DFT results

NaIO4 in Pbcn; r2SCAN; energy of formation -0.67 eV/atom; vs expt.: NaIO4 (I41/a): formation enthalpy -429.3 kJ/mol (298.15 K)